Relaxed structures from a DFT study of the etch step (*Ge)(*Si)GeF2 + HF(g) + H2O(g) → (*Si)GeF3 + *GeH + H2O(g) (HF breaking the Ge-Ge back bond, with H2O as the proton's relay; once the site has reacted with 1 HF) on Si0.5Ge0.5(100)-(2×1), with one H on each dimer atom

They can include metastable forms, forms that only their symmetry keeps from distorting, and reference structures, such as a clean host or a free molecule. Many lattices were held, and may come from another functional. Learned potentials proposed many of the starting structures, and made any amorphous part.

A slab (3 F, 28 Ge, 27 H, 1 O and 28 Si atoms), relaxed in r2SCAN+rVV10 with the first 32 atoms held:
87
Lattice="11.0667 0 0 0 11.0667 0 0 0 27.5" pbc="T T F"
H 3.598 0.842 6.015
H 9.121 0.841 6.005
H 4.704 1.916 6.021
H 10.257 1.954 6.036
H 0.807 3.582 6.037
H 6.372 3.599 6.017
H 1.93 4.685 6.029
H 7.483 4.721 6.046
H 9.133 6.326 6.044
H 3.584 6.371 6
H 4.724 7.489 6.036
H 10.237 7.505 6.044
H 0.831 9.102 6.049
H 6.342 9.119 6.042
H 1.928 10.234 6.017
H 7.467 10.225 6.018
Ge 2.767 0 6.959
Ge 8.3 0 6.959
Si 0 2.767 6.959
Ge 5.533 2.767 6.959
Ge 2.767 5.533 6.959
Si 8.3 5.533 6.959
Si 0 8.3 6.959
Si 5.533 8.3 6.959
Si 1.383 1.383 8.343
Ge 6.917 1.383 8.343
Si 4.15 4.15 8.343
Ge 9.683 4.15 8.343
Si 1.383 6.917 8.343
Si 6.917 6.917 8.343
Ge 4.15 9.683 8.343
Ge 9.683 9.683 8.343
Si 2.729 2.794 9.671
Si 0.05 5.528 9.707
Ge 5.533 5.532 9.727
Ge 2.756 8.275 9.746
Si 8.277 8.291 9.683
Si 5.531 11.054 9.718
Ge 11.06 0.05 9.767
Ge 8.331 2.745 9.791
Ge 4.1 1.377 11.027
Ge 9.688 6.922 11.033
Si 1.369 4.123 11.101
Si 6.934 4.165 11.073
Si 1.397 9.7 11.059
Ge 6.909 9.66 11.122
Si 9.714 1.408 11.238
Ge 4.15 6.908 11.235
Ge 5.523 2.787 12.388
Si 8.28 5.55 12.371
Ge 0.023 8.366 12.435
Si 2.717 11.041 12.404
Si 0.05 2.794 12.562
Ge 2.728 5.435 12.616
Si 5.577 8.295 12.605
Ge 8.306 11.051 12.599
Si 1.428 1.328 13.84
Si 4.178 9.816 13.788
Ge 6.833 1.433 13.929
Ge 9.633 4.238 13.86
Si 6.978 6.824 13.856
Ge 1.242 6.878 13.941
Si 9.73 9.646 13.914
Ge 4.223 4.065 14.003
Si 5.011 0.466 15.137
Ge 8.764 7.808 15.127
Ge 2.912 8.244 15.058
Si 11.032 0.061 15.179
Ge 3.252 2.163 15.186
Ge 7.778 3.317 15.156
Si 6.07 5.072 15.151
Si 10.466 6.054 15.191
F 4.171 7.151 15.655
H 10.115 1.012 15.873
F 2.289 5 16.242
H 0.739 10.406 16.223
H 5.368 -0.001 16.507
H 2.846 2.43 16.645
H 8.208 2.959 16.598
H 5.813 5.425 16.571
H 10.769 5.681 16.598
H 8.32 8.186 16.557
F 2.444 8.789 16.695
H 2.466 5.563 17.019
H 2.694 7.405 17.799
O 2.663 6.513 18.193
H 1.897 6.517 18.776

A slab (3 F, 28 Ge, 27 H, 1 O and 28 Si atoms), relaxed in r2SCAN+rVV10 with the first 32 atoms held:
87
Lattice="11.0667 0 0 0 11.0667 0 0 0 27.5" pbc="T T F"
H 3.598 0.842 6.015
H 9.121 0.841 6.005
H 4.704 1.916 6.021
H 10.257 1.954 6.036
H 0.807 3.582 6.037
H 6.372 3.599 6.017
H 1.93 4.685 6.029
H 7.483 4.721 6.046
H 9.133 6.326 6.044
H 3.584 6.371 6
H 4.724 7.489 6.036
H 10.237 7.505 6.044
H 0.831 9.102 6.049
H 6.342 9.119 6.042
H 1.928 10.234 6.017
H 7.467 10.225 6.018
Ge 2.767 0 6.959
Ge 8.3 0 6.959
Si 0 2.767 6.959
Ge 5.533 2.767 6.959
Ge 2.767 5.533 6.959
Si 8.3 5.533 6.959
Si 0 8.3 6.959
Si 5.533 8.3 6.959
Si 1.383 1.383 8.343
Ge 6.917 1.383 8.343
Si 4.15 4.15 8.343
Ge 9.683 4.15 8.343
Si 1.383 6.917 8.343
Si 6.917 6.917 8.343
Ge 4.15 9.683 8.343
Ge 9.683 9.683 8.343
Si 2.732 2.783 9.692
Si 0.052 5.526 9.702
Ge 5.53 5.54 9.723
Ge 2.755 8.28 9.748
Si 8.267 8.296 9.67
Si 5.533 11.05 9.725
Ge -0.001 0.051 9.766
Ge 8.332 2.741 9.79
Ge 9.654 6.906 10.997
Ge 4.089 1.331 11.066
Si 1.386 4.147 11.111
Si 6.925 4.164 11.058
Si 1.375 9.681 11.067
Ge 6.935 9.678 11.126
Si 9.721 1.406 11.236
Ge 4.165 6.931 11.235
Ge 5.519 2.791 12.374
Si 8.27 5.541 12.359
Ge 11.013 8.354 12.391
Si 0.052 2.805 12.541
Si 2.683 10.982 12.468
Ge 2.735 5.495 12.626
Si 5.622 8.298 12.604
Ge 8.332 11.054 12.627
Si 1.41 1.344 13.837
Ge 9.661 4.262 13.836
Si 4.263 9.82 13.826
Ge 6.869 1.486 13.913
Si 7.016 6.836 13.869
Ge 1.21 6.938 13.885
Ge 4.241 4.103 13.975
Si 9.741 9.629 13.954
H 1.94 8.046 14.68
Si 5.049 0.553 15.121
Ge 3.247 2.208 15.145
Ge 7.823 3.346 15.147
Si 6.096 5.077 15.143
Si 10.507 6.052 15.18
Ge 8.789 7.788 15.184
Si 0.066 11.055 15.199
Ge 3.883 8.431 15.744
F 3.625 6.702 15.792
H 1.025 10.3 16.04
H 10.292 0.843 16.084
H 5.371 0.109 16.504
H 10.868 5.54 16.528
F 5.455 8.426 16.509
H 2.836 2.522 16.6
H 8.239 2.97 16.586
H 5.819 5.438 16.557
H 8.32 8.139 16.603
F 2.875 8.948 17.081
O 0.139 8.23 17.298
H 1.078 8.465 17.336
H 11.063 7.654 18.055

A slab (3 F, 28 Ge, 27 H, 1 O and 28 Si atoms), relaxed in r2SCAN+rVV10 with the first 32 atoms held:
87
Lattice="11.0667 0 0 0 11.0667 0 0 0 27.5" pbc="T T F"
H 3.598 0.842 6.015
H 9.121 0.841 6.005
H 4.704 1.916 6.021
H 10.257 1.954 6.036
H 0.807 3.582 6.037
H 6.372 3.599 6.017
H 1.93 4.685 6.029
H 7.483 4.721 6.046
H 9.133 6.326 6.044
H 3.584 6.371 6
H 4.724 7.489 6.036
H 10.237 7.505 6.044
H 0.831 9.102 6.049
H 6.342 9.119 6.042
H 1.928 10.234 6.017
H 7.467 10.225 6.018
Ge 2.767 0 6.959
Ge 8.3 0 6.959
Si 0 2.767 6.959
Ge 5.533 2.767 6.959
Ge 2.767 5.533 6.959
Si 8.3 5.533 6.959
Si 0 8.3 6.959
Si 5.533 8.3 6.959
Si 1.383 1.383 8.343
Ge 6.917 1.383 8.343
Si 4.15 4.15 8.343
Ge 9.683 4.15 8.343
Si 1.383 6.917 8.343
Si 6.917 6.917 8.343
Ge 4.15 9.683 8.343
Ge 9.683 9.683 8.343
Si 2.731 2.791 9.669
Si 0.048 5.53 9.703
Ge 5.536 5.535 9.726
Ge 2.759 8.278 9.746
Si 8.273 8.293 9.688
Si 5.534 11.05 9.723
Ge 11.057 0.047 9.767
Ge 8.329 2.739 9.79
Ge 4.095 1.369 11.03
Ge 9.684 6.919 11.031
Si 1.37 4.124 11.088
Si 6.934 4.164 11.069
Si 1.397 9.699 11.06
Ge 6.913 9.662 11.139
Si 9.692 1.385 11.24
Ge 4.179 6.936 11.233
Ge 5.535 2.772 12.38
Si 8.283 5.542 12.37
Ge 0.005 8.376 12.431
Si 2.715 11.033 12.414
Si 0.036 2.78 12.522
Ge 2.748 5.459 12.57
Si 5.596 8.312 12.646
Ge 8.298 11.031 12.646
Si 1.397 1.332 13.81
Ge 9.638 4.205 13.83
Si 4.172 9.828 13.829
Si 7.019 6.826 13.881
Ge 1.246 6.873 13.891
Ge 6.806 1.425 13.96
Ge 4.232 4.092 13.952
Si 9.733 9.617 13.965
Ge 3.193 2.23 15.129
Si 6.089 5.057 15.129
Ge 2.862 8.252 15.06
Si 11.035 0.068 15.189
Si 4.938 0.533 15.168
Ge 7.791 3.304 15.153
Si 10.527 5.979 15.156
Ge 8.838 7.734 15.178
F 4.06 7.028 15.623
F 6.878 9.708 15.712
H 10.112 1.021 15.873
H 0.774 10.449 16.233
H 6.346 9.245 16.408
H 10.929 5.559 16.529
H 5.155 0.219 16.604
H 2.756 2.585 16.569
H 8.223 2.97 16.599
H 5.812 5.4 16.551
H 8.5 7.987 16.657
F 2.513 8.828 16.692
H 5.071 7.777 16.858
O 5.501 8.499 17.356
H 4.758 9.027 17.677

A slab (3 F, 28 Ge, 27 H, 1 O and 28 Si atoms), relaxed in r2SCAN+rVV10 with the first 32 atoms held:
87
Lattice="11.0667 0 0 0 11.0667 0 0 0 27.5" pbc="T T F"
H 3.598 0.842 6.015
H 9.121 0.841 6.005
H 4.704 1.916 6.021
H 10.257 1.954 6.036
H 0.807 3.582 6.037
H 6.372 3.599 6.017
H 1.93 4.685 6.029
H 7.483 4.721 6.046
H 9.133 6.326 6.044
H 3.584 6.371 6
H 4.724 7.489 6.036
H 10.237 7.505 6.044
H 0.831 9.102 6.049
H 6.342 9.119 6.042
H 1.928 10.234 6.017
H 7.467 10.225 6.018
Ge 2.767 0 6.959
Ge 8.3 0 6.959
Si 0 2.767 6.959
Ge 5.533 2.767 6.959
Ge 2.767 5.533 6.959
Si 8.3 5.533 6.959
Si 0 8.3 6.959
Si 5.533 8.3 6.959
Si 1.383 1.383 8.343
Ge 6.917 1.383 8.343
Si 4.15 4.15 8.343
Ge 9.683 4.15 8.343
Si 1.383 6.917 8.343
Si 6.917 6.917 8.343
Ge 4.15 9.683 8.343
Ge 9.683 9.683 8.343
Si 2.725 2.797 9.675
Si 0.048 5.529 9.711
Ge 5.533 5.53 9.725
Ge 2.756 8.273 9.746
Si 8.278 8.29 9.681
Si 5.528 11.054 9.717
Ge 11.063 0.052 9.767
Ge 8.335 2.744 9.792
Ge 4.09 1.37 11.029
Ge 9.683 6.922 11.037
Si 1.365 4.123 11.109
Si 6.937 4.167 11.07
Si 1.399 9.7 11.06
Ge 6.911 9.66 11.115
Si 9.728 1.417 11.242
Ge 4.148 6.9 11.233
Ge 5.531 2.777 12.376
Si 8.282 5.543 12.377
Ge 0.009 8.38 12.433
Si 2.719 11.028 12.419
Si 0.062 2.796 12.586
Ge 2.718 5.44 12.624
Si 5.582 8.282 12.587
Ge 8.319 11.05 12.581
Si 4.2 9.788 13.778
Si 1.434 1.312 13.868
Ge 6.849 1.428 13.91
Ge 9.642 4.252 13.88
Si 6.98 6.832 13.851
Ge 1.224 6.897 13.934
Si 9.725 9.659 13.923
Ge 4.221 4.044 13.989
Si 5.053 0.432 15.12
Si 6.076 5.061 15.124
Ge 8.755 7.824 15.128
Ge 2.832 8.321 15.064
Si 10.93 0.156 15.192
Ge 3.291 2.114 15.182
Ge 7.783 3.309 15.152
Si 10.454 6.078 15.208
H 9.932 1.186 15.609
F 1.287 4.103 15.691
F 3.973 7.176 15.862
H 1.877 4.553 16.345
H 0.465 10.648 16.417
H 5.796 5.421 16.544
F 2.242 9.062 16.537
H 5.42 11.038 16.49
H 8.17 2.955 16.606
H 10.722 5.791 16.639
H 8.299 8.206 16.553
H 2.966 2.363 16.67
H 3.28 5.964 16.837
O 2.787 5.24 17.278
H 3.459 4.631 17.605

A slab (3 F, 28 Ge, 27 H, 1 O and 28 Si atoms), relaxed in r2SCAN+rVV10 with the first 32 atoms held:
87
Lattice="11.0667 0 0 0 11.0667 0 0 0 27.5" pbc="T T F"
H 3.598 0.842 6.015
H 9.121 0.841 6.005
H 4.704 1.916 6.021
H 10.257 1.954 6.036
H 0.807 3.582 6.037
H 6.372 3.599 6.017
H 1.93 4.685 6.029
H 7.483 4.721 6.046
H 9.133 6.326 6.044
H 3.584 6.371 6
H 4.724 7.489 6.036
H 10.237 7.505 6.044
H 0.831 9.102 6.049
H 6.342 9.119 6.042
H 1.928 10.234 6.017
H 7.467 10.225 6.018
Ge 2.767 0 6.959
Ge 8.3 0 6.959
Si 0 2.767 6.959
Ge 5.533 2.767 6.959
Ge 2.767 5.533 6.959
Si 8.3 5.533 6.959
Si 0 8.3 6.959
Si 5.533 8.3 6.959
Si 1.383 1.383 8.343
Ge 6.917 1.383 8.343
Si 4.15 4.15 8.343
Ge 9.683 4.15 8.343
Si 1.383 6.917 8.343
Si 6.917 6.917 8.343
Ge 4.15 9.683 8.343
Ge 9.683 9.683 8.343
Si 2.725 2.799 9.673
Si 0.048 5.53 9.708
Ge 5.531 5.531 9.725
Ge 2.754 8.276 9.748
Si 8.281 8.291 9.678
Si 5.53 11.055 9.719
Ge 11.061 0.046 9.769
Ge 8.332 2.739 9.794
Ge 4.088 1.373 11.029
Ge 9.684 6.922 11.034
Si 1.365 4.129 11.105
Si 6.931 4.164 11.067
Si 1.393 9.695 11.068
Ge 6.924 9.666 11.112
Si 9.714 1.398 11.243
Ge 4.158 6.914 11.232
Ge 5.523 2.779 12.381
Si 8.277 5.544 12.365
Ge 0.001 8.373 12.447
Si 2.718 11.028 12.417
Si 0.053 2.783 12.557
Ge 2.719 5.462 12.614
Si 5.608 8.291 12.585
Ge 8.312 11.036 12.616
Ge 9.639 4.238 13.841
Si 4.221 9.799 13.764
Si 1.414 1.308 13.854
Ge 6.832 1.436 13.935
Si 6.997 6.832 13.858
Ge 4.218 4.072 13.98
Ge 1.236 6.906 13.954
Si 9.726 9.632 13.965
Si 5.006 0.463 15.138
Ge 7.781 3.328 15.15
Si 6.066 5.078 15.131
Ge 2.848 8.359 15.059
Si 10.911 0.171 15.204
Ge 3.243 2.167 15.174
Si 10.479 6.02 15.205
Ge 8.776 7.777 15.178
H 9.895 1.215 15.535
F 3.867 7.23 16.014
F 2.336 9.327 16.432
H 5.78 5.453 16.542
H 0.417 10.738 16.471
H 5.348 11.061 16.511
H 2.838 2.502 16.625
H 8.192 2.985 16.599
H 10.83 5.513 16.555
H 8.309 8.137 16.599
F 0.026 7.996 17.359
H 2.869 6.985 17.526
H 0.857 7.621 17.68
O 2.181 6.958 18.215
H 2.508 7.544 18.905

A slab (3 F, 28 Ge, 27 H, 1 O and 28 Si atoms), relaxed in r2SCAN+rVV10 with the first 32 atoms held:
87
Lattice="11.0667 0 0 0 11.0667 0 0 0 27.5" pbc="T T F"
H 3.598 0.842 6.015
H 9.121 0.841 6.005
H 4.704 1.916 6.021
H 10.257 1.954 6.036
H 0.807 3.582 6.037
H 6.372 3.599 6.017
H 1.93 4.685 6.029
H 7.483 4.721 6.046
H 9.133 6.326 6.044
H 3.584 6.371 6
H 4.724 7.489 6.036
H 10.237 7.505 6.044
H 0.831 9.102 6.049
H 6.342 9.119 6.042
H 1.928 10.234 6.017
H 7.467 10.225 6.018
Ge 2.767 0 6.959
Ge 8.3 0 6.959
Si 0 2.767 6.959
Ge 5.533 2.767 6.959
Ge 2.767 5.533 6.959
Si 8.3 5.533 6.959
Si 0 8.3 6.959
Si 5.533 8.3 6.959
Si 1.383 1.383 8.343
Ge 6.917 1.383 8.343
Si 4.15 4.15 8.343
Ge 9.683 4.15 8.343
Si 1.383 6.917 8.343
Si 6.917 6.917 8.343
Ge 4.15 9.683 8.343
Ge 9.683 9.683 8.343
Si 2.727 2.798 9.672
Si 0.05 5.529 9.706
Ge 5.53 5.533 9.727
Ge 2.753 8.277 9.747
Si 8.278 8.291 9.683
Si 5.534 11.052 9.718
Ge 11.061 0.048 9.769
Ge 8.331 2.74 9.79
Ge 4.095 1.371 11.023
Ge 9.687 6.92 11.032
Si 1.369 4.13 11.104
Si 6.934 4.164 11.065
Si 1.393 9.697 11.067
Ge 6.916 9.662 11.123
Si 9.712 1.403 11.241
Ge 4.152 6.917 11.235
Ge 5.526 2.778 12.376
Si 8.28 5.543 12.363
Ge 0.004 8.371 12.444
Si 2.72 11.035 12.409
Si 0.046 2.795 12.554
Ge 2.721 5.457 12.619
Si 5.588 8.297 12.603
Ge 8.313 11.041 12.614
Si 1.416 1.324 13.829
Si 6.99 6.824 13.847
Si 4.189 9.81 13.791
Ge 6.832 1.435 13.927
Ge 9.638 4.242 13.852
Ge 4.232 4.074 13.978
Ge 1.227 6.9 13.957
Si 9.723 9.633 13.954
Si 5.005 0.477 15.139
Ge 7.785 3.315 15.149
Si 6.079 5.07 15.135
Ge 2.923 8.246 15.071
Si -0.001 0.035 15.197
Ge 3.24 2.177 15.161
Si 10.462 6.042 15.211
Ge 8.751 7.791 15.165
F 4.107 7.042 15.605
H 10.179 0.974 15.944
H 0.84 10.374 16.178
H 5.363 0.031 16.514
H 2.823 2.512 16.61
H 8.207 2.954 16.591
H 5.817 5.419 16.555
H 10.83 5.594 16.58
H 8.236 8.152 16.566
F 2.623 8.884 16.708
F 10.654 8.299 17.492
H 0.323 8.002 18.047
H 2.225 8 18.164
O 1.608 7.573 18.787
H 1.719 8.033 19.624

A slab (3 F, 28 Ge, 25 H and 28 Si atoms), relaxed in r2SCAN+rVV10 with the first 32 atoms held:
84
Lattice="11.0667 0 0 0 11.0667 0 0 0 27.5" pbc="T T F"
H 3.598 0.842 6.015
H 9.121 0.841 6.005
H 4.704 1.916 6.021
H 10.257 1.954 6.036
H 0.807 3.582 6.037
H 6.372 3.599 6.017
H 1.93 4.685 6.029
H 7.483 4.721 6.046
H 9.133 6.326 6.044
H 3.584 6.371 6
H 4.724 7.489 6.036
H 10.237 7.505 6.044
H 0.831 9.102 6.049
H 6.342 9.119 6.042
H 1.928 10.234 6.017
H 7.467 10.225 6.018
Ge 2.767 0 6.959
Ge 8.3 0 6.959
Si 0 2.767 6.959
Ge 5.533 2.767 6.959
Ge 2.767 5.533 6.959
Si 8.3 5.533 6.959
Si 0 8.3 6.959
Si 5.533 8.3 6.959
Si 1.383 1.383 8.343
Ge 6.917 1.383 8.343
Si 4.15 4.15 8.343
Ge 9.683 4.15 8.343
Si 1.383 6.917 8.343
Si 6.917 6.917 8.343
Ge 4.15 9.683 8.343
Ge 9.683 9.683 8.343
Si 2.732 2.783 9.693
Si 0.053 5.522 9.705
Ge 5.533 5.538 9.723
Ge 2.758 8.278 9.746
Si 8.266 8.295 9.668
Si 5.53 11.052 9.724
Ge 0.001 0.053 9.765
Ge 8.333 2.742 9.791
Ge 9.651 6.902 10.993
Ge 4.084 1.33 11.069
Si 1.385 4.14 11.119
Si 6.927 4.163 11.061
Si 1.38 9.684 11.061
Ge 6.93 9.677 11.121
Si 9.725 1.41 11.236
Ge 4.169 6.928 11.234
Ge 5.518 2.789 12.374
Si 8.275 5.538 12.366
Ge 11.013 8.358 12.372
Si 2.689 10.975 12.473
Si 0.06 2.792 12.562
Ge 2.742 5.489 12.623
Si 5.623 8.299 12.602
Ge 8.325 11.062 12.611
Si 4.266 9.814 13.828
Si 1.419 1.32 13.863
Ge 6.874 1.489 13.913
Ge 9.658 4.253 13.851
Si 7.009 6.829 13.869
Ge 1.212 6.944 13.86
Si 9.733 9.635 13.924
Ge 4.24 4.096 13.979
H 1.928 8.055 14.66
Si 5.062 0.543 15.12
Ge 3.259 2.197 15.159
Ge 7.815 3.348 15.161
Si 6.088 5.078 15.153
Si 10.511 6.065 15.161
Ge 8.786 7.8 15.159
Si 0.025 11.054 15.207
F 3.64 6.696 15.716
Ge 3.876 8.431 15.736
H 10.204 0.882 16.005
H 0.871 10.27 16.147
H 5.389 0.099 16.501
H 10.9 5.654 16.539
F 5.46 8.413 16.48
H 2.856 2.514 16.614
H 8.227 2.963 16.599
H 5.81 5.443 16.564
H 8.349 8.162 16.589
F 2.858 8.938 17.039

A slab (3 F, 28 Ge, 25 H and 28 Si atoms), relaxed in r2SCAN+rVV10 with the first 32 atoms held:
84
Lattice="11.0667 0 0 0 11.0667 0 0 0 27.5" pbc="T T F"
H 3.598 0.842 6.015
H 9.121 0.841 6.005
H 4.704 1.916 6.021
H 10.257 1.954 6.036
H 0.807 3.582 6.037
H 6.372 3.599 6.017
H 1.93 4.685 6.029
H 7.483 4.721 6.046
H 9.133 6.326 6.044
H 3.584 6.371 6
H 4.724 7.489 6.036
H 10.237 7.505 6.044
H 0.831 9.102 6.049
H 6.342 9.119 6.042
H 1.928 10.234 6.017
H 7.467 10.225 6.018
Ge 2.767 0 6.959
Ge 8.3 0 6.959
Si 0 2.767 6.959
Ge 5.533 2.767 6.959
Ge 2.767 5.533 6.959
Si 8.3 5.533 6.959
Si 0 8.3 6.959
Si 5.533 8.3 6.959
Si 1.383 1.383 8.343
Ge 6.917 1.383 8.343
Si 4.15 4.15 8.343
Ge 9.683 4.15 8.343
Si 1.383 6.917 8.343
Si 6.917 6.917 8.343
Ge 4.15 9.683 8.343
Ge 9.683 9.683 8.343
Si 2.732 2.782 9.693
Si 0.054 5.521 9.704
Ge 5.533 5.539 9.723
Ge 2.758 8.278 9.746
Si 8.267 8.294 9.668
Si 5.53 11.052 9.724
Ge 0 0.053 9.765
Ge 8.332 2.743 9.79
Ge 9.652 6.901 10.992
Ge 4.084 1.329 11.07
Si 1.385 4.139 11.119
Si 6.925 4.161 11.061
Si 1.38 9.686 11.061
Ge 6.931 9.676 11.12
Si 9.724 1.411 11.235
Ge 4.169 6.929 11.234
Ge 5.516 2.789 12.376
Si 8.274 5.537 12.364
Ge 11.014 8.357 12.371
Si 2.686 10.976 12.476
Si 0.058 2.792 12.561
Ge 2.74 5.492 12.622
Si 5.622 8.299 12.603
Ge 8.324 11.061 12.609
Ge 9.654 4.251 13.849
Si 4.262 9.811 13.831
Si 1.415 1.321 13.865
Ge 6.868 1.483 13.912
Si 7.008 6.828 13.868
Ge 1.21 6.945 13.862
Si 9.733 9.635 13.92
Ge 4.236 4.097 13.979
H 1.925 8.052 14.666
Si 5.057 0.542 15.122
Ge 3.256 2.198 15.16
Ge 7.812 3.341 15.158
Si 6.087 5.076 15.152
Si 10.508 6.062 15.159
Ge 8.786 7.801 15.154
Si 0.03 11.044 15.207
F 3.628 6.705 15.746
Ge 3.875 8.438 15.748
H 10.22 0.858 16.032
H 0.891 10.245 16.121
H 5.389 0.101 16.504
H 10.896 5.653 16.536
F 5.463 8.419 16.484
H 2.853 2.514 16.616
H 8.227 2.959 16.596
H 5.81 5.442 16.563
H 8.351 8.167 16.583
F 2.865 8.966 17.05
